First-principles data

According to HSE06 on r²SCAN+rVV10 geometries, a 4-layer stack of GaSe in AbbA CaaC AccA CaaC stacking (sites lettered from the bottom, anions in capitals) (remark: not checked against measurements) has a theoretical E_g of 2.1 eV.